formula & symmetry & functional & volume at 300 K with vibrations by PBEsol [Å³ per atom] \\
\hline
ThVB$_4$ & Cmmm, no. 65 & PBEsol, at 300 K with vibrations & 10.80 \\
SrRu4Sb12 & Im-3 & PBEsol, at 300 K with vibrations & 23.77 \\